Crystal & Symmetry & Case & Method & Remark & Result \\
\hline
CoSbS & P2$_{1}$3, #198 & - & r²SCAN & - & maximum polar-mode LO frequency ω$_{LO}$ 355 cm-1 \\
B2 IrAl & Pm-3m, #221 & at T = 300 K & r²SCAN & - & ω at 50% κ$_{ph}$ accumulation 117 cm-1; ω at 90% κ$_{ph}$ accumulation 153 cm-1 \\
GaAlCr2O6 & R3 & at 300 K & r2SCAN+U & - & a-axis lattice thermal conductivity 18 W/m-K; κ$_{lat}$ (b axis) 18 W/m-K; LTC along the c-axis 20 W/m-K \\
ordered Mg$_{0.5}$Hg$_{0.5}$Te & I-42d, #122 & holes in the valence band & HSE06+SOC & - & thermoelectric power (TEP) at 600 K with doping of 1e+18 per cubic centimetre 583 μV/K; thermoelectric power (TEP) at 600 K with doping of 1e+19 per cubic centimetre 386 μV/K; thermoelectric power (TEP) at 600 K with doping of 1e+20 per cubic centimetre 199 μV/K; thermoelectric power (TEP) at 600 K with doping of 1e+21 per cubic centimetre 70 μV/K \\
Sr$_{3}$BN$_{3}$ & P4/mmm, #123 & at T = 300 K & r²SCAN & - & cutoff frequency for 50% of the phonon heat transport in 100 nm grains 90 cm-1; cutoff frequency for 90% of the phonon heat transport in 100 nm grains 262 cm-1 \\
BaTb2S4 & Pnma & at 300 K & r2SCAN+rVV10 & - & median heat-carrier speed in the least thermally conductive direction 1.6 km/s; median phonon scattering time for heat-carrying modes in the direction of poorest heat conduction 25 ps \\
AgPdRhO$_{4}$ & Imma, #74 & electrons in the conduction band & HSE06+SOC & - & thermoelectric power (TEP) at 600 K with doping of 1e+18 per cubic centimetre -649 μV/K; thermoelectric power (TEP) at 600 K with doping of 1e+19 per cubic centimetre -453 μV/K; thermoelectric power (TEP) at 600 K with doping of 1e+20 per cubic centimetre -273 μV/K; thermoelectric power (TEP) at 600 K with doping of 1e+21 per cubic centimetre -129 μV/K \\
SrSnSiS$_{4}$ & P2$_{1}$/m, #11 & holes in the valence band & r2SCAN+SOC & - & thermoelectric power (TEP) at 600 K with doping of 1e+18 per cubic centimetre 676 μV/K; thermoelectric power (TEP) at 600 K with doping of 1e+19 per cubic centimetre 479 μV/K; thermoelectric power (TEP) at 600 K with doping of 1e+20 per cubic centimetre 288 μV/K; thermoelectric power (TEP) at 600 K with doping of 1e+21 per cubic centimetre 132 μV/K \\
ordered ZnSn$_{0.5}$Si$_{0.5}$N$_{2}$ & Pmn2$_{1}$, #31 & at T = 600 K & r²SCAN & - & a-axis lattice thermal conductivity 17 W/m-K; κ$_{lat}$ (b axis) 14 W/m-K; LTC along the c-axis 18 W/m-K \\
AgBiFe2O6(O2) & P1 & - & PBEsol+U & signs depend on the cell's orientation & e$_{11}$ 0.91 C/m²; e$_{12}$ 0.94 C/m²; e$_{13}$ 0.83 C/m²; e$_{14}$ 0.58 C/m²; e$_{15}$ -0.04 C/m²; e$_{16}$ -0.74 C/m² \\
ordered Rb$_{1.5}$Na$_{0.5}$ThS$_{3}$ & C2/m, #12 & - & r2SCAN+rVV10 & - & specific heat at constant volume at 298 K 0.303 J g⁻¹ K⁻¹ \\
Sr$_{2}$ZnRhO$_{6}$ & P2$_{1}$/c, #14 & at T = 300 K & r²SCAN & - & isochoric heat capacity per unit volume 2.80 MJ/(m³ K) \\